Calculated properties

Compound	Symmetry	System	Theory	Remark	Result
stack of two antiparallel PtS2 monolayers slipping from the AbC AcB to the AbC BaC stacking sequence	-	at 8 GPa vertical pressure, sites listed from the bottom up, capitals for anions	rev-vdW-DF2	the same calculation in r2SCAN+rVV10 missed its lab check; sensitive to the choice of valence shells	shear domain-wall width w from the Frenkel-Kontorova (FK) model 1.64 nm
single gas-phase pair of neutral Ar and Br atoms	-	lowest state identified, negative values mean the bromine end is negative	scalar-relativistic r2SCAN	-	dipole moment function μ(R) at R = 3 Å -0.61 D
Ni2GeP	Pbcm, orthorhombic	r²SCAN geometry, cell setting with c < b < a	PBEsol + Boltzmann transport with a constant relaxation time	the same calculation in r2SCAN missed its lab check on Hall coefficients for a constant mean free path	low-field Hall coefficient R_0 for H ∥ a at T = 295 K 1.25 ×10⁻¹⁰ m³/C; ordinary R_H (B ∥ b, B → 0, 295 K) 0.322 ×10⁻¹⁰ m³/C; 295 K low-field ordinary Hall coefficient (B along c, electrons negative, holes positive) -1.14 ×10⁻¹⁰ m³/C; directionally averaged low-field Hall coefficient R_0 at T = 295 K 0.146 ×10⁻¹⁰ m³/C
amorphous TiO2 with 4.1 OH per nm²	-	MoO2Cl2 adsorbed on a full inhibitor layer of trimethoxy(propyl)silane (bound by Si(nPr)(OMe)3 + H* → SiC5H13O2* + CH4O; 2.0 per nm²), less one molecule per cell,, 1.46 nm² cell	optB88-vdW//r2SCAN+rVV10	not checked against measurements; one patch of a glass that a learned potential made	energy of molecular adsorption, with negative values meaning bound -1.21 eV
amorphous InGaZnO4 of low density (5.24 g/cm³)	-	nearest metal to an H on metal at an O vacancy holding one H (charge +1)	HSE06 on r2SCAN geometries	such values missed their lab check; a learned potential made the glass; some sites aren't minima in HSE06; some sites include a lasting rearrangement of the glass	mean abs(C_Q) of ⁶⁷Zn for 7 sites with Zn as that atom 19.9 MHz; ⁶⁷Zn NMR quadrupolar coupling magnitude abs(C_Q), lowest of 7 Zn sites 13.2 MHz; maximum absolute nuclear quadrupole coupling constant C_Q of zinc-67 among 7 sites where that atom is zinc 31.4 MHz; 1σ scatter of absolute ⁶⁷Zn C_Q values over 7 sites occupied by Zn 6.1 MHz; magnitude of the ⁷¹Ga quadrupole coupling constant C_Q, averaged over 13 sites where the metal is Ga 16.1 MHz; ⁷¹Ga QCC magnitude (C_Q), min. of 13 sites where the metal is Ga 5.2 MHz
SiHCl2* dissociation to SiCl2* + H* at the (111) surface of copper	-	-	harmonic transition-state theory on rev-vdW-DF2	this method missed its lab check on barriers	base-10 logarithm of the forward reaction rate constant in s⁻¹ at 200 °C 11.5; base-10 logarithm of the forward reaction rate constant in s⁻¹ at 300 °C 11.8; base-10 logarithm of the forward reaction rate constant in s⁻¹ at 400 °C 12.1; log10 of the reverse rate constant in s⁻¹ at 300 °C, per site at unit coverages 11.0
(-111)-oriented monoclinic HfO2 after surface hydroxylation (2.3 × 10¹⁴ terminal and 2.3 × 10¹⁴ bridging OH groups/cm²)	-	C atom (bonded to H, C and N; 2.6 Å above the adsorbate-free surface's top heavy atom) of intact adsorbed imidazole, coverage = 0.76/nm2	r2SCAN on r2SCAN+rVV10 geometries	-	Bader charge on C in the ground state 0.33 e; C Bader charge (core-hole state, incl. hole charge) -0.76 e; change in adsorbate Bader electron population from the ground state to the core-hole state (overestimates electron transfer) 0.12
α-cristobalite SiO2(101) with 4.9 single silanols per nm²	-	C atom (in C7H12NZr; bonded to 3 H and N; one of 2 alike) of the adsorbed product of the step O-Zr(C5H5)(NMe2)2* → O-ZrH(C5H5)(NMe2)* + MeN=CH2 (earlier: ZrCp(NMe2)3 binds at O-H and loses NMe2 as HNMe2), coverage 0.61 per nm²	r2SCAN ΔSCF on r2SCAN+rVV10 geometries	not checked against measurements; the product may have lower forms	XPS chemical shift of C 1s relative to carbon bonded to 3 H and N in gaseous cyclopentadienyl tris(dimethylamino)zirconium 0.05 eV; initial-state part of the C 1s shift (relative to C bonded to 3 H and N in gaseous ZrCp(NMe2)3) 0.66 eV; final-state (screening) part of the C 1s shift (relative to C bonded to 3 H and N in gaseous ZrCp(NMe2)3) -0.61 eV
gaseous Si(NSi2H6)	-	name: (disilylamido)silicon	ωB97M-V without VV10//ωB97X-D3(BJ)	-	total dipole moment 0.70 D
single gas-phase pair of neutral Cr and Tl atoms	-	lowest electronic state found, interaction energy divided by the bare nuclear Coulomb repulsion	scalar-relativistic r2SCAN	not checked against measurements	ratio of the interatomic potential to the unscreened nuclear Coulomb repulsion at 0.7 Å 0.0193; ratio of the interatomic potential to the unscreened nuclear Coulomb repulsion at 0.8 Å 0.0130; ratio of the interatomic potential to the unscreened nuclear Coulomb repulsion at 0.9 Å 0.00907
SiO2 on 4H-SiC(0001) and (000-1)	-	C atom (bonded to 4 Si at 1.78 to 1.87 Å; 2.7 Å from the defect's centre; 1.6 Å into the 4H-SiC from the interface at the Si face (0001) of 4H-SiC) at interstitial H (charge -1; 0.6 Å into the amorphous SiO2 from the interface at the Si face (0001) of 4H-SiC) in a stack	HSE06 ΔSCF	atoms' shifts narrowly missed their lab check; one small model of the interface	C 1s core-level shift relative to the same atom in the defect-free structure 0.06 eV
outward migration of atomic hydrogen at the scandium-terminated (010) surface of ScSi	-	axes c < a < b, 1.7 H atoms/nm², from its most stable site 2.15 to 4.3 Å deep to that up to 2.15 Å deep, no tunneling	rev-vdW-DF2 + harmonic transition-state theory	not checked against measurements; run without spin, though it may be magnetic	log₁₀[k(200 °C)/s⁻¹] 3.1; log₁₀[k(300 °C)/s⁻¹] 4.8; log₁₀[k(400 °C)/s⁻¹] 6.1
first intermediate of Si-N bond cleavage by OH⁻ in the silicon nitride cluster model Si(NHSiH3)(NH2)2-NH2 in aqueous solution	-	3 further explicit waters, etchant at 1 mol/L, associative path; at this point: adduct	ωB97M-V/SMD//B3LYP-D4	-	WBI of the Si–N bond to the leaving group 0.70; IAO charge on the central Si atom 1.70 e; IAO atomic charge on the departing N atom -0.99 e; Wiberg bond index of the newly formed Si–O bond 0.50
aqueous half-reaction [RuF5(H2O)]⁻ + e⁻ ⇌ [RuF5(H2O)]²⁻	-	-	ωB97M-V/C-PCM//B3LYP-D4 with no outer waters and a literature proton hydration energy	the same calculation in ωB97M-V/SMD missed its lab check	E°_red (vs. SHE) 0.36 V
Si in place of one Ti atom 1.0 Å below the Si-terminated C49-TiSi2(021) surface	-	axes a < c < b	rev-vdW-DF2	the real surface would probably be partly covered by its own adatoms	vertical position of Si above the clean surface's outermost atoms -0.67 Å; off-site displacement of Si 0.78 Å; nearest Si–Si distance for the Si atom 2.36 Å; AIM atomic charge q_Si -0.10 e; largest shift in a host atom's position 0.53 Å
Σ83 (735)[11-2] symmetric tilt grain boundary in rock-salt TiC	-	-	GGA-PBEsol	not checked against measurements	separation energy 4.10 J/m^2
SiO2 glass with six Si atoms per OH group (represented by Si36O75H6)	-	reaction Si-OH + HF → Si-F + H2O of one molecule with one Si-OH bond, one representative site: d(Si–O) = 1.61 Å, ∠Si–O–H = 127°, attacked Si neighbors 4 O, leaving O neighbors 1 H + 1 Si	rev-vdW-DF2 on r2SCAN+rVV10 geometries	barely checked against measurements; the glass is a bond-switching model; probably about 0.2 eV too low, to judge by coupled cluster on molecules; the highest of 2 saddles	saddle-point energy (isolated molecule + pristine glass taken as zero) 0.62 eV; activation barrier ΔE‡ referenced to the molecule's most stable precursor state at the bond 1.09 eV
iridium	Fm-3m, cubic	Al_Ir + N_i defect complex, 108-atom host supercell	PBEsol on rescaled r2SCAN geometries	not checked against measurements; the interaction reaches far, so further shells and periodic images may matter; only an order of magnitude, with no vibrational entropy	common logarithm of the equilibrium pair formation constant at 100 °C (pairs over the product of unbound solutes, each normalised per host atom, at infinite dilution) 7.4; common logarithm of the equilibrium pair formation constant at 400 °C (pairs over the product of unbound solutes, each normalised per host atom, at infinite dilution) 4.4
Mo(N(CH3)2)4* → Mo(CH3NCH2)(N(CH3)2)3* + H* on C-precovered Mo(110) (9.1 C/nm²)	-	cell cross-section 1.75 nm^2	RPBE//rev-vdW-DF2	the surface itself rearranges; the layer rearranges into a lower form than its reference; it may split as it lands; the layer has a lower arrangement that the search missed; counts from the reactant's rearranged layer; may include a further rebuilding of the surface	activation energy from the adsorbed reactant 0.88 eV
conversion of adsorbed Al(CH3)2 and adsorbed TaI5 into adsorbed Al(CH3)2I and adsorbed TaI4 on Al-terminated Al3Ta(110)	-	-	rev-vdW-DF2	this method missed its lab check; a lower minimum lies just before the saddle; further bonds break past the saddle; the top lies below the separated reactants or products	activation energy relative to the separately adsorbed reactants -0.11 eV
TiF6³⁻ (aq)	-	octahedral coordination, spin doublet	ωB97M-V/SMD//B3LYP-D4 with no outer waters	-	orbital energy of the HOMO -6.151 eV; LUMO level (possibly a diffuse orbital) 1.079 eV; ΔG_solv (implicit solvent) -1890.0 kJ mol⁻¹; dipole moment (origin at the center of mass) 0.00 D
amorphous Ga-Zn mixed oxide with a molar Ga-to-Zn ratio of 2:1	-	O atom (bonded to 2 Ga and 1 Zn; 2.74 Å from the defect) at interstitial H (charge -1; as H on metal; nearest metals Ga at 1.6 Å, Ga at 2.1 Å, Ga at 2.9 Å, Zn at 3.1 Å and Zn at 3.2 Å)	HSE06 on r2SCAN geometries	such values missed their lab check; a learned potential made the glass; usually not the lowest form at this charge; includes a lasting rearrangement of the glass; the sign means little, as η is near 1	¹⁷O QCC (C_Q) -5.40 MHz
coincidence interface of Rh(111) with bcc Ta(110)	-	6:5 surface cells in registry, relative rotation 19.5°, tantalum strained by -0.4% and -2.4%	RPBE	the same calculation in r2SCAN missed its lab check; an idealized interface	adhesion energy 4.57 J/m^2
gas-phase reaction AlH(CH3)I → AlI + CH4	-	-	optB88-vdW//PBE0-D3(BJ)	not checked against measurements	enthalpy of reaction at 298 K 48.7 kJ mol⁻¹
aqueous cleavage of the Ge-Cl bond of Ge(OH)3-Cl by HF with H3O⁺	-	associative mechanism, 3 additional explicit waters, preformed etchant complex at 1 mol/L	ωB97M-V/SMD//B3LYP-D4	this method missed its lab check	Gibbs free energy of the reactant complex relative to the separated reactants at 25 °C 27.7 kJ mol⁻¹; G_rel of the Ge–F bond-forming, H-transfer transition state TS1 (25 °C, zero at separated reactants) 28.7 kJ mol⁻¹; ΔG(INT) vs. separated reactants (adduct, 25 °C) 18.6 kJ mol⁻¹; G_rel(TS2) at 25 °C (Ge–Cl bond rupture, isolated reactants = 0) 43.4 kJ mol⁻¹; ΔG_PC relative to isolated reactants (T = 25 °C) 39.8 kJ mol⁻¹
N_O in a-In2O3	-	at an O site with original In–O bond lengths of 2.09, 2.14 and 2.17 Å	HSE06 (relaxed in HSE06)	a learned potential made the glass; not checked against measurements, and a related check on crystals missed; one site in one model	(+/0) level's depth below the conduction band minimum -0.21 eV; (+/0) level relative to the valence band maximum 2.28 eV
the gas-phase dissociation Si2Me6 → SiMe3 + SiMe3	-	-	CCSD(T)//ωB97X-D3(BJ)	not checked against measurements	dissociation energy at 0 K 3.44 eV
clean Ru(0001)	-	reaction Hf(NMe2)4 → C8H23HfN4* + H* (by C-H scission; Hf(NMe2)4 = tetrakis(dimethylamido)hafnium) at a full inhibitor layer of C6H6 (bound by C6H6 → C6H6*; 2.5 per nm²), less one molecule per cell,, simulation cell cross-section 1.57 nm²	optB88-vdW//r2SCAN+rVV10	not checked against measurements; no path to this product was searched; the inhibitors move aside, over an unknown barrier	reaction energy to the adsorbed products, relative to the separated reactants -1.36 eV
V_O–F complex near the Si(001)/Si4O5N2 interface	-	within non-crystalline Si4O5N2, 0.3 Å from interface no. 1	r2SCAN meta-GGA	one site in one model; the same calculation in HSE06 missed its lab check	ε(0/-1) − E_VBM, Si 0.64 eV
germanium	Fd-3m, cubic	primary knock-on germanium atom, E_PKA = 20.6 eV, one run, T = 0 K, 144 atoms, CN = 4 (Ge), initial velocity along [-1 0.19 0], 47° off the PKA→bonded neighbor vector, impact parameter b = 1.5 Å to Ge 4.5 Å ahead	r2SCAN molecular dynamics	-	excess potential energy over the defect-free crystal at t = 5.9 fs 1.05 eV; excess potential energy over the defect-free crystal at t = 9.04 fs 2.27 eV; excess potential energy over the defect-free crystal at t = 12.3 fs 3.65 eV; excess potential energy over the defect-free crystal at t = 17.47 fs 5.28 eV; excess potential energy over the defect-free crystal at t = 26.73 fs 5.75 eV; excess potential energy over the defect-free crystal at t = 40.26 fs 6.81 eV
isolated Bi atom on defective free-standing ML 1T-TiS2 (one V_S, upper S sublayer)	-	-	RPBE on r2SCAN+rVV10 geometries	the same calculation in r2SCAN+rVV10 missed its lab check	binding energy at the most stable site, relative to the free atom (positive = bound) 1.65 eV; transition-state energy for penetration relative to the free atom 1.43 eV; energy change from an adatom on the pristine sheet to the most stable site -0.64 eV; transition-state energy of through-layer migration, adatom on the pristine layer as reference 2.44 eV
tricarbonyl(1,3-cyclohexadiene)ruthenium adsorbed on bare θ-TaN(0001), ending in Ta	-	coverage 1.12 per nm², intact	r2SCAN+rVV10	the surface is metastable, as it has a lower form	Bader net charge on the adsorbed molecule or its fragments -4.28 e; ΔWF on adsorption -1.29 eV